First-principles data

formula	space group	system	theory	remark	result
the gas-phase dissociative electron attachment e⁻ + PtO2 → PtO⁻ + O	-	-	r²SCAN-D4//ωB97X-D3(BJ)	not checked against measurements	thermodynamic threshold (T = 0 K) 2.96 eV
orthorhombic TiSi$_{2}$ (titanium disilicide)	#70	suspended (001)-oriented film, 1.7 nm in thickness,, a < b < c, 8 atomic layers thick, ordered F adlayer on the top surface at 5.1 atoms/nm²	r²SCAN	-	Fermi-level DOS normalized per conductor atom 0.340 states/(eV atom)
Si(100)-(2×1):Cl with one Cl per dimer atom	-	reaction B2H6 → B2H5* + H* (opening one of the surface's Si-Si bonds), 1.18 nm² surface unit cell, gas-phase pressure of 10 Pa	transition-state theory on ωB97M-V//r²SCAN+rVV10	r2SCAN+rVV10 missed its lab check on sticking probabilities; with estimated vibrations	log10 of the rate constant from the adsorbed state in s⁻¹ at 250 °C -14.1
an adlayer of OH on Al-terminated RuAl(100)	-	1.07 nm² cell	rev-vdW-DF2	not checked against measurements	integral formation energy per adsorbate at 0.9 nm⁻², H$_{2}$O(g)/H$_{2}$(g) references -1.37 eV; integral formation energy per adsorbate at 3.7 nm⁻², H$_{2}$O(g)/H$_{2}$(g) references -1.54 eV; integral formation energy per adsorbate at 5.6 nm⁻², H$_{2}$O(g)/H$_{2}$(g) references -1.54 eV; integral formation energy per adsorbate at 7.4 nm⁻², H$_{2}$O(g)/H$_{2}$(g) references -1.44 eV; integral formation energy per adsorbate at 14.9 nm⁻², H$_{2}$O(g)/H$_{2}$(g) references -1.16 eV
gaseous Si(NMe2)2(OEt)	-	name: bis(dimethylamido)(ethoxo)silicon	r²SCAN-D4//ωB97X-D3(BJ)	not checked against measurements	IE_v 6.68 eV; IP_ad 5.34 eV; EA_vert 0.17 eV; adiabatic EA 1.00 eV; vertical electron detachment energy of the anion 1.59 eV
theta-aluminum(III) oxide	-	H at an interstitial site, lowest-energy configuration for each charge state	DD-r²SCAN	not checked against measurements	Ω$_{rel}$ for q = -1 with E$_{F}$ at the valence-band maximum 5.5 Å3; charge-state -1 relaxation volume, Fermi level pinned to the conduction band edge -1.8 Å3; gradient of formation energy against tensile biaxial strain, (001) plane, charge -1, p-type limit (E$_{F}$ at VBM) -62 meV/%; strain derivative of the defect formation energy under uniaxial tension along [100], charge state -1, Fermi level at the VBM -51 meV/%
an isolated pair of neutral Cu and Pd atoms	-	lowest electronic state found, positive if the Pd end is positive	scalar-relativistic r²SCAN	-	dipole moment with the atoms 2.2 Å apart 0.43 D
shandite-type Pd$_{3}$Pb$_{2}$Se$_{2}$	-	r2SCAN lattice parameters and atomic positions	PBEsol + Boltzmann transport with a constant mean free path	the same calculation in r2SCAN missed its lab check; the mean Hall coefficient's sign depends on the scattering that is assumed	ordinary Hall effect (OHE) coefficient in a weak a-axis magnetic field at 295 K (negative for electrons) -3.17 ×10⁻¹⁰ m³/C; normal Hall coefficient at 295 K in a weak magnetic field parallel to c (negative for n-type conduction) 8.45 ×10⁻¹⁰ m³/C; direction-averaged initial slope dρ_H/dB of the ordinary Hall resistivity at 295 K (negative if electron-like) 0.707 ×10⁻¹⁰ m³/C
reduced-density amorphous InGaZnO$_{4}$ (ρ = 5.24 g cm⁻³)	-	In atom (neighbours O at 2.09, 2.15, 2.17 and 2.19 Å; nearest metal Zn at 2.91 Å; 2.23 Å from the defect) at an O vacancy (charge +1; the missing O was bonded to 1 In, 1 Ga and 1 Zn; nearest metals Ga at 1.7 Å, In at 2.2 Å, Zn at 3.0 Å, Zn at 3.4 Å and Zn at 3.8 Å)	r²SCAN	a learned potential made the glass; this form is never the stable one in HSE06	s-like net spin within the atom's PAW radius 0.018 electrons; p component of the local spin magnetization in the PAW sphere 0.031 electrons; d component of the site-projected spin magnetisation (PAW sphere) 0.013 electrons
an interstitial H2 molecule in amorphous In-Ga-Zn oxide (In:Ga:Zn = 4:1:1)	-	Fermi level at the conduction band minimum, against H2 gas	HSE06 (relaxed in HSE06)	a learned potential made the glass; not checked against measurements	spread (1σ) in formation energy over sites adjacent to voids for H$_{2}$ that stays intact at charge 0 0.16 eV
a free-standing (001) film of 6 cation layers cut from polar orthorhombic (Pca21) HfO2	-	polar axis c, 1×2 cell, with 3 × (OH⁻ added on the positive face and H⁺ added on the negative face) per 52 Å² cell	one-shot HSE06 on r²SCAN+rVV10 orbitals and geometries	this method missed its lab check; sensitive to the arrangement of H; the k-mesh can miss a band edge	bulk-based ionization potential (IP) of the positive polar face 8.21 eV; ionisation energy from the bulk band edge (polarisation's negative face) 7.48 eV
nitrogen incorporated in place of oxygen in an amorphous In-Ga-O network (In-to-Ga ratio of 2 to 1)	-	O site, d(O–Ga) = 1.86, 1.94 Å and d(O–In) = 2.26 Å in the pristine structure, E$_{F}$ = E$_{CBM}$, chemical potentials from ½N$_{2}$ and ½O$_{2}$	r²SCAN	a learned potential made the glass; not checked against measurements, and a related check on crystals missed; one site in one model	E$_{f}$ (q = +1) 4.79 eV; E$_{f}$ (q = -1) 4.07 eV
amorphous SiCN:H dielectric whose H atomic fraction is 39% (represented by Si$_{36}$N$_{22}$C$_{28}$H$_{54}$)	-	reaction Si-N + HCl → Si-Cl + H-N of one molecule with one Si-N bond, at one 1.77 Å bond picked as typical, with the attacked Si bonded to 1 N and 3 C, and the leaving N to 3 Si at angles of 113° and 119° to the bond, in the product	r²SCAN+rVV10	the glass is a bond-switching model	Bader atomic charge Q of the attacked silicon centre 2.73 e; QTAIM charge of the leaving N atom -2.01 e; Bader charge on the Cl atom of the molecule -0.76 e; net atomic charge of the transferred H from Bader analysis 0.45 e
product complex of the gas-phase protolysis InCp + HCOOH → In(HCOO) + CpH	-	spin multiplicity 1	PBE0-D3(BJ)//ωB97X-D3(BJ)	not checked against measurements	enthalpy relative to the separated reactants at 298 K -23.6 kJ/mol
H interstitial in amorphous In-Zn-O (In:Zn = 1:2)	-	simulation cell of 156 atoms, sample ID 7, Fermi level at the conduction band bottom, energies vs. ½H$_{2}$	HSE	a learned potential made the glass; the activation energy is too high, to judge by measurements; a lower path may be missing	E$_{form}$,min + E$_{mig}$ (long-range), charge +1 0.06 eV
cation-deficient wurtzite GaN with 4.17% of cation sites vacant to compensate O on 12.5% of anion sites	-	unstrained single-domain Ga$_{46}$N$_{42}$O$_{6}$ supercell	r²SCAN	the same calculation in r2SCAN+rVV10 missed its lab check	piezoelectric charge coefficient (d33) 2.8 pm/V; piezoelectric charge coefficient (d31) -1.5 pm/V; piezoelectric charge coefficient (d15) -3.3 pm/V; effective thin-film piezoelectric constant d33,f, clamped in plane, along c 2.08 pm/V
isolated neutral Si–K diatomic system	-	collision: head-on, energy: CM frame, electronic state: lowest found	scalar-relativistic CCSD(T)	not checked against measurements	turning-point distance for a collision energy of 1000 eV 0.4307 Å; turning-point distance for a collision energy of 3000 eV 0.2675 Å
F on O's site in amorphous In-Ga oxide (In:Ga = 3:1)	-	at an O site originally bonded to In at 2.15 Å, In at 2.16 Å, In at 2.17 Å, In at 2.21 Å	HISS	a learned potential made the glass; not checked against measurements; one site in one model	reaction energy for filling the oxygen vacancy with ½F$_{2}$ (charge state 0 → +1, Fermi level at the CBM, negative if favorable) -4.74 eV; reaction energy for filling the oxygen vacancy with ½F$_{2}$ (charge state +2 → +1, Fermi level at the CBM, negative if favorable) -5.36 eV
isolated neutral Na–Ca diatomic system	-	lowest-energy electronic solution found, interaction potential in units of the bare nucleus–nucleus Coulomb energy	scalar-relativistic r²SCAN	not checked against measurements	ratio of the interatomic potential to the unscreened nuclear Coulomb repulsion at 2.6 Å 0.000499; ratio of the interatomic potential to the unscreened nuclear Coulomb repulsion at 2.8 Å 0.000162; ratio of the interatomic potential to the unscreened nuclear Coulomb repulsion at 3 Å -8.73e-05; ratio of the interatomic potential to the unscreened nuclear Coulomb repulsion at 3.25 Å -0.000290
bare W(110) substrate	-	ordered monolayer of the thiol C11H22S (R-SH → RS* + ½ H2, R = undec-10-enyl), packing density 4.72 molecules/nm², 1 per supercell	rev-vdW-DF2	this kind of calculation missed its lab check; such changes were mostly too negative	work function change upon coating -1.89 eV
NiSi	Pnma	MnP-type structure, axes b < a < c, in biaxial tension in (100), equal strains in the plane, free along its normal	r²SCAN	-	volumetric strain under a biaxial strain of 0.8% 0.9 %; volumetric strain under a biaxial strain of 2% 2.2 %; volumetric strain under a biaxial strain of 4% 4.6 %; volumetric strain under a biaxial strain of 5% 5.9 %; volumetric strain under a biaxial strain of 6% 6.9 %; volumetric strain under a biaxial strain of 6.7% 7.6 %
elementary step *H$_{2}$O$_{2}$ → 2 *OH on Rh(111) in the presence of 6.0 preadsorbed CH$_{3}$C species per nm²	-	supercell area of 1.01 nm²	rev-vdW-DF2	not checked against measurements	reaction energy with each species adsorbed separately -2.41 eV
the gas-phase dissociative electron attachment e⁻ + InH2(hmds) → InH2⁻ + hmds	-	hmds: bis(trimethylsilyl)amido	PBE0-D3(BJ)//ωB97X-D3(BJ)	not checked against measurements	thermodynamic threshold (T = 0 K) 2.04 eV
second transition state in the aqueous cleavage of the Si-O bond of Si((CH2)3NH2)(OH)2-OSiH3 (a cluster model of a low-k film or a silane's monolayer) by F⁻	-	3 further explicit waters, etchant at 1 mol/L, associative path; at this point: Si-O breaks	B3LYP-D4/C-PCM	-	Si(central)–O(leaving) bond length 2.314 Å; imaginary-mode frequency ν$_{i}$ (magnitude) 168 cm^-1